First-principles data

| Compound | Space group | Case | Functional | Remark | Isotropic hyperfine parameter a for zirconium-91 [MHz] |
|---|---|---|---|---|---|
| monoclinic zirconium dioxide | P21/c | Sr(Zr)–V(O) complex, charge -1, spin 1/2, on the O site with 3 Zr at a mean 2.09 Å, about C1 symmetry, nucleus: Zr with 6 O at 2.07 to 2.18 Å, with the most spin | HSE06 | hardly checked against measurements for such a metal; much of the isotropic part may be the PAW potential's error; the isotropic part is numerically unsure by about 3 MHz; the orbital term is left out, and may be large; the isotropic part lacks core polarization | -121 |
| HfZrO4 (HZO) | Pc | Al(Hf)–Ti(Hf) complex, polar orthorhombic phase, Hf and Zr in alternate (001) planes, charge -2, spin 1/2, about C1 symmetry, nucleus: Zr with 7 O at 2.05 to 2.24 Å, 3.39 Å from the atom with the most spin | DD-PBE0 on HSE06 geometries | hardly checked against measurements for such a metal; the isotropic part is numerically unsure by about 3 MHz; the isotropic part lacks core polarization | -8.91 |